Simulation summary

Compound & Case & Functional & Remark & log10 of the upper limit to the high-pressure-limit rate constant (s⁻¹) at 200 °C & log10 of the upper limit to the high-pressure-limit rate constant (s⁻¹) at 300 °C & log10 of the upper limit to the high-pressure-limit rate constant (s⁻¹) at 400 °C \\
\hline
the gas-phase reaction Rh(acac)3 → Rh(acac)2 + acac & acac: acetylacetonato & a collision-limit estimate on PBE0-D3(BJ) & not checked against measurements & -8.3 & -3.0 & 0.8 \\
gas-phase reaction Ti(iPr)(NMe2)3 → Ti(NMe2)3 + iPr & - & a collision-limit estimate on ωB97M(2)//PBE0-D3(BJ) & not checked against measurements & -7.0 & -2.4 & 0.9 \\
gas-phase reaction NbCl5(thf) → NbCl5 + THF & thf: tetrahydrofuran & a collision-limit estimate on PBE0-D3(BJ) & not checked against measurements & 9.3 & 10.9 & 12.0 \\
gas-phase reaction [VH4]2 → 2 VH4 & - & a collision-limit estimate on PBE0-D3(BJ) & not checked against measurements; a species has a lower, rearranged form & -11.1 & -6.1 & -2.6 \\
gas-phase reaction Mo(OEt)4 → Mo(OEt)3 + OEt & - & a collision-limit estimate on ωB97M(2)//PBE0-D3(BJ) & not checked against measurements & -16.0 & -9.8 & -5.4 \\
the gas-phase reaction Te(iBu)Cl → TeCl + iBu & - & a collision-limit estimate on CCSD(T)//PBE0-D3(BJ) & not checked against measurements; spin-orbit coupling is treated only roughly & -6.0 & -1.7 & 1.4 \\
gas-phase reaction PMe2Br → PMe2 + Br & - & a collision-limit estimate on PBE0-D3(BJ) & not checked against measurements & -15.4 & -9.8 & -5.9 \\
gas-phase reaction GeH3(SMe) → GeH3 + SMe & - & a collision-limit estimate on PBE0-D3(BJ) & not checked against measurements & -15.5 & -9.7 & -5.7 \\
gas-phase reaction Te(nPr)Cl → TeCl + nPr & - & a collision-limit estimate on PBE0-D3(BJ) & not checked against measurements; spin-orbit coupling is treated only roughly & -4.9 & -0.8 & 2.1 \\
gas-phase reaction Si(NMe2)3(OiPr) → Si(NMe2)2(OiPr) + NMe2 & - & a collision-limit estimate on ωB97M(2)//PBE0-D3(BJ) & not checked against measurements & -26.1 & -18.0 & -12.3 \\
gas-phase reaction BH2(CF3) → BH(CF3) + H & - & a collision-limit estimate on ωB97M-V//PBE0-D3(BJ) & not checked against measurements & -33.2 & -24.4 & -18.3 \\
gas-phase reaction Zr(CH2Ph)(NMe2)3 → Zr(NMe2)3 + CH2Ph & - & a collision-limit estimate on CCSD(T)//PBE0-D3(BJ) & not checked against measurements & -11.2 & -5.7 & -1.9 \\